Calculated properties

Q: What does DFT-r2SCAN give for Al6 Cu1 La2 Zn1 [P4mm]?
A: The 5d orbital population per La atom (occupied states) is 2.4, the occupied La 5d band center relative to the Fermi level is -2.30 eV, the 4f orbital population per La atom (occupied states) is 0.1, the occupied La 4f band center relative to the Fermi level is -1.76 eV, the 3d orbital population per Cu atom (occupied states) is 9.7 and the occupied Cu 3d band center relative to the Fermi level is -3.76 eV.

Q: What does DFT-r2SCAN give for ZrTaIr2 [Amm2]?
A: The calculated fundamental gap including spin–orbit effects is 0.00 eV.

Q: What does r2SCAN+U give for Pb2CoWO6 [C2/m]?
A: The 6s orbital population per Pb atom (occupied states) is 1.9, the Pb 6s-band center vs. VBM (occupied states) is -5.84 eV, the 6p orbital population per Pb atom (occupied states) is 0.8, the Pb 6p-band center vs. VBM (occupied states) is -3.80 eV, the 3d orbital population per Co atom (occupied states) is 7.1 and the Co 3d-band center vs. VBM (occupied states) is -2.59 eV.

Task: estimate the r2SCAN shifted to the HSE06 gap result for KMgAlH6 [P312].
Answer: static refractive index n(0) 1.68, ε$_{∞}$ 2.81, refractive index at 589 nm 1.71, double refraction at long wavelengths 0.052, optical birefringence at 589 nm 0.061 and Abbe number 28

Q: What does DFT-r2SCAN give for Pd6 Sc1 Sn2 [C2/m]?
A: The 3d orbital population per Sc atom (occupied states) is 1.8, the occupied Sc 3d band center relative to the Fermi level is -3.01 eV, the 4d orbital population per Pd atom (occupied states) is 9.4, the occupied Pd 4d band center relative to the Fermi level is -3.17 eV, the 5s orbital population per Sn atom (occupied states) is 1.3 and the occupied Sn 5s band center relative to the Fermi level is -8.35 eV.

Q: What does r2SCAN+rVV10 give for C$_{6}$H$_{9}$ClN$_{2}$O$_{2}$ [C2/c]?
A: The E above hull is 275 meV atom⁻¹, the cohesive energy is 4.49 eV per atom and the density ρ is 1.67 g cm⁻³.

Q: What does DFT-r2SCAN give for Be1 Ge1 O4 Rb2 [Fddd]?
A: The electron effective mass m$_{e}$* along the a direction is 0.42 m_e, the effective mass of electrons along the crystallographic b axis is 0.45 m_e and the electron m* (∥ c) is 0.50 m_e.

Q: What does r2SCAN+rVV10 give for the 121Sb Mössbauer resonance in La10 Sb3 Se7 [C2/m]?
A: The mean isomer shift δ with respect to InSb is 1.16 mm/s.

Task: estimate the r2SCAN+U result for Fe(SO4)F [C2/c].
Answer: K/μ 1.44, longitudinal sound velocity 6.03 km s⁻¹, shear wave velocity 3.62 km s⁻¹, mean acoustic wave velocity 4.00 km s⁻¹, characteristic Debye temperature Θ 523 K and minimum lattice thermal conductivity κ$_{min}$ 1.4 W/mK

Q: What does DFT-r2SCAN give for Ca1 Pd4 Sr2 Zn3 [P-4m2]?
A: The d$_{NN}$(Pd–Zn) is 2.54 Å, the d$_{NN}$(Ca–Pd) is 2.79 Å and the d$_{NN}$(Sr–Zn) is 3.31 Å.

Q: What does DFT-r2SCAN give for Ba1 In5 Pd1 [P4/mmm]?
A: The volume-normalized absorption cross section of a small nanosphere in water (400–700 nm) is 17 μm²/μm³ and the volume-normalized absorption cross section of a small nanosphere in water (700–1350 nm) is 3.0 μm²/μm³.

Q: What does DFT-r2SCAN give for Pr5Ta2O12 [C2/m]?
A: The VB1–VB2 splitting in the spin channel of the VBM is 2.84 eV.